Compound & Space group & System & Functional & Remark & Result \\
\hline
Ti3Fe3AsP2 & P-62m, No. 189 & - & MACE-MPA-0 (machine-learned potential) & - & volume 12.6 Å3/atom \\
Fe5Co & P4/mmm, No. 123 & neutral cobalt vacancy defect, 24 atoms per supercell & SCAN+rVV10 & - & N(E) within ~0.4 eV of EF 0.708 states/eV per atom; spin polarization around the Fermi energy -38.69 %; total spin moment per cell 57.47 μ_B; highest spin moment of any atom 2.796 μ_B \\
Ti3IrRh2 & P4/mmm, No. 123 & - & r2SCAN meta-GGA & - & formation enthalpy -0.85 eV atom⁻¹ \\
Sn3PtS5Te3 & Cm, No. 8 & indium replacing tin (site 1 of 3), substituted fraction x = 1/6 & optB88-vdW & - & N(E) within ~0.4 eV of EF 0.252 states/eV per atom \\
CaZn2Sb2 & Amm2, No. 38 & (010) surface plane, film thickness 12.9 Å & optPBE-vdW & - & E_vac − EF 4.33 eV \\
Mo & Im-3m & Zr substituting for Mo, 1 in 32 & HSE06 hybrid DFT & doubtful & ΔE_sub -0.18 eV \\
TiMo3Se8 & Pmm2 & - & r2SCAN meta-GGA & - & N(E) within ~0.4 eV of EF 0.327 states/eV per atom \\
HfTaSe3Te & P3m1, No. 156 & iodine replacing tellurium, substituted fraction x = 1/4 & vdW-DF2 & doubtful: it includes the strain energy of another functional's geometry & ΔE_sub -1.22 eV \\
Zr3MoC2N2 & Cm, No. 8 & - & r2SCAN meta-GGA & - & formation enthalpy -1.20 eV atom⁻¹ \\
Ti2TaW2Mo4 & C2/m, No. 12 & (001) surface plane, film thickness 6.7 Å & r²SCAN+SOC & - & E_vac − EF 4.62 eV \\
Ba2RuO2Se2 & C2/m & (010) surface, 4.0 Å film & HSE12s & - & net magnetic moment μ 0.29 μB/atom \\
Rb6TaNbSe6Te2 & Cm & - & sX-LDA & doubtful: it includes the strain energy of another functional's geometry & ΔE_mix vs. Cmc21 Rb3NbSe3Te and Cmc21 Rb3TaSe3Te 0.040 meV/atom \\
Pt5Cu4 & I4/mmm, No. 139 & (110) surface plane, film thickness 11.4 Å & r²SCAN+D3(BJ)-ATM & - & N(E) within ~0.2 eV of EF 0.886 states/eV per atom \\
Sc2ZrZn & P4/mmm, No. 123 & (110) surface plane, film thickness 4.5 Å & HSE06 hybrid DFT & - & E_vac − EF 3.39 eV \\
H6CdI2C2N2O2 & P-1, No. 2 & phosphorus replacing carbon, substituted fraction x = 1/4 & rMS-RPBEl & - & total spin moment per cell 1 μ_B; highest spin moment of any atom 0.236 μ_B \\
Ta2W9Mo & P-3m1, No. 164 & (10-10) surface plane, film thickness 3.9 Å & PET-MAD-S 1.6 (machine-learned potential) & - & surface energy per unit area 3.52 J/m² \\
AlSeCl & P3m1 & - & r²SCAN+D3(BJ) & - & volume 25.7 Å3/atom \\
Au9CuIn2 & P4/mmm, No. 123 & - & r²SCAN+SOC & - & N(E) within ~0.4 eV of EF 0.317 states/eV per atom \\
MgRu2Sn2 & P4/mbm, No. 127 & - & HSE06 hybrid DFT & - & theoretical band gap Eg 0.00 eV \\
BaPd2Ga & P6_3/mmc, No. 194 & (10-10) surface plane, film thickness 11.4 Å & r²SCAN+SOC & - & N(E) within ~0.2 eV of EF 0.641 states/eV per atom \\
SnSi3C2Ge2 & P3m1, No. 156 & neutral silicon vacancy defect (site 6 of 6), 48 atoms per supercell & r2SCAN meta-GGA & - & largest host-atom relaxation distance 0.385 Å \\
GeBiSbTe4 & - & nanosheet & LAK & - & CBM depth below vacuum 4.07 eV \\
BaCo2Ga5 & Immm, No. 71 & (010) surface plane, film thickness 6.9 Å & r2SCAN meta-GGA & - & theoretical band gap Eg 0.00 eV \\
RbTlS & P3m1, No. 156 & (11-20) surface plane, film thickness 6.4 Å & BLYP+D3 & doubtful: it includes the strain energy of another functional's geometry & surface energy per unit area 0.40 J/m² \\